## short-circuited TiN(111)/Pca2_1-Hf0.5Zr0.5O2(001)/TiN(111) heterostructure with each electrode terminated by its Ti plane, 8 cation planes thick, ordered alloy, rock-salt TiN strained to fit the film, abrupt single-domain model, polarization counted from cubic fluorite, with 1/2 O added and 1/2 H added for each outermost cation at its top interface, polarized away from the top interface
spin-polarized r2SCAN+rVV10 on geometries relaxed without spin results
remark: the same calculation in HSE06 missed its lab check; the film became distorted at an interface
electron barrier Φe at the interface with negative bound polarization charge: 0.76 eV
electron injection barrier at the electrode to which the polarization points: 0.34 eV
Schottky barrier for holes ΦBp (P away from the contact): 3.82 eV
p-type SBH (polarization into the interface): 4.24 eV